First-principles data

r2SCAN gives HfTi2Ni2Pd2As4 (Pm) an EFG Vzz (Hf) of -12.7 ×10²¹ V/m², an electric field gradient asymmetry η at the hafnium nucleus of 0.77, a magnitude of CQ(Hf) of 1036 MHz and a max. NQR freq. (Hf) of 208 MHz.
r2SCAN predicts that YFeSb₂ (#129) has an absorptive part of the interband relative permittivity at 0.5 eV of 34, an absorptive part of the interband relative permittivity at 0.75 eV of 29, an absorptive part of the interband relative permittivity at 1 eV of 22, an absorptive part of the interband relative permittivity at 1.25 eV of 20, an absorptive part of the interband relative permittivity at 1.5 eV of 17 and an absorptive part of the interband relative permittivity at 2 eV of 14.
r2SCAN predicts that Mn2PdCuN (P4/mmm) has a formation energy of -0.38 eV atom⁻¹.
r2SCAN gives TiFe₂Ir (#216) a saturation magnetic polarisation Js of 1.09 T and a spin polarization at the Fermi level of -3 %.